Simulation summary

Ga₆Mg₂Sr (Immm) by DFT (r2SCAN) -> electric field gradient Vzz at Sr 4.20 ×10²¹ V/m², strontium electric field gradient (EFG) asymmetry parameter 0.41, Sr quadrupolar coupling magnitude 31.0 MHz, highest nuclear quadrupole resonance frequency of strontium 5.09 MHz, electric field gradient Vzz at Mg -0.85 ×10²¹ V/m², magnesium electric field gradient (EFG) asymmetry parameter 0.23
K2UZr2S6 (C2/m) by r2SCAN+rVV10 -> volume per atom 25.5 A^3/atom